Computed values

reaction Me-amd* → CH3NC(CH2)NCH3* + H* on Si-terminated CoSi2(111), Me-amd: N,N'-dimethylacetamidinate / harmonic transition-state theory on rev-vdW-DF2 (remark: this method missed its lab check on barriers) / log10 k_f(200 °C) in s⁻¹ 4.7 / log10 k_f(300 °C) in s⁻¹ 6.0 / log10 k_f(400 °C) in s⁻¹ 6.9 / log10 of the reverse rate coefficient in s⁻¹ per surface site at 300 °C, for unit coverages of the reacting species 7.7
surface reaction CH3CH(CH3)OH_ads → CH3CH(CH3)O_ads + H_ads on single-crystal Mo(110) / harmonic transition-state theory on RPBE//rev-vdW-DF2 / log10 k_f(200 °C) in s⁻¹ 10.8 / log10 k_f(300 °C) in s⁻¹ 11.2 / log10 k_f(400 °C) in s⁻¹ 11.5 / log10 of the reverse rate coefficient in s⁻¹ per surface site at 300 °C, for unit coverages of the reacting species -1.2 / log10 of the fraction of gas-phase collisions with the surface that lead to reaction at 300 °C -5.0